Calculated properties

r2SCAN + Landauer transport gives Sn at the Σ3 (112)[11̄0] CTB in BCC W (replacing W, 8.13 solute atoms per nm²) (remark: this method missed its lab check on pure metals' clean boundaries; may not be converged) an increase in resistance-area product over the clean boundary of 1.22 fΩ m², a resistance-area product of 2.22 fΩ m², a 1 − T̄ (T̄ = mean electron transmission probability) of 65.0 % and a Landauer–Büttiker conductance per unit area of 0.2932 ×10¹⁵ S/m².
r2SCAN + Landauer transport predicts that Mg at the Σ9 (114)[1-10] symmetric tilt grain boundary in fcc Cu (substituting for Cu, 3.69 solute atoms per nm²) (remark: this method missed its lab check on pure metals' clean boundaries; a lower structure may exist; may not be converged) has an increase in resistance-area product over the clean boundary of 0.018 fΩ m², a resistance-area product of 0.136 fΩ m², a 1 − T̄ (T̄ = mean electron transmission probability) of 13.3 % and a Landauer–Büttiker conductance per unit area of 0.9815 ×10¹⁵ S/m².